Formula; Space group; System; Theory; Lowest optical phonon at the zone centre (negative if imaginary) [cm⁻¹]
Mo2CuGa; Pmmm, orthorhombic; at the lattice parameters of V2CuGa; PET-MAD-S 1.6 (machine-learned potential); 101.3